Simulation summary

| compound | space group | system | theory | result |
|---|---|---|---|---|
| corundum (alumina) | - | oxygen-site chlorine next to an interstitial hydrogen atom, C1 geometry, q = +2 | RPBE at r²SCAN's lattice | H-O bond distance at the defect site 0.995 Å; H···A distance (A = nearest acceptor faced by the defect H, here O) 1.699 Å |
| monoclinic HZO | Pc | vacancy on the zirconium sublattice next to an interstitial hydrogen atom, orthorhombic (polar), alternately stacked (001) planes of Hf and Zr, defect charge -1, C1 point symmetry | HSE06 at r²SCAN's lattice | H-O bond distance at the defect site 0.972 Å; H···A distance (A = nearest acceptor faced by the defect H, here O) 2.11 Å; bond length r(O–O) in the defect center 1.454 Å |
| monoclinic HfO2 | P21/c | Ti on Hf's site next to interstitial H, charge +1, C1 symmetry | r2SCAN | H-O bond distance at the defect site 0.975 Å; H···A distance (A = nearest acceptor faced by the defect H, here O) 2.087 Å; net integrated spin magnetization 0 Bohr magnetons |
| rock salt magnesium oxide | - | magnesium-site boron next to an interstitial hydrogen atom, defect charge +2, Cs point symmetry | RPBE at r²SCAN's lattice | H-O bond distance at the defect site 0.983 Å; H···A distance (A = nearest acceptor faced by the defect H, here O) 2.269 Å; interatomic distance d_B–O from the defect B, averaged over 3 adjacent O atoms 1.411 Å |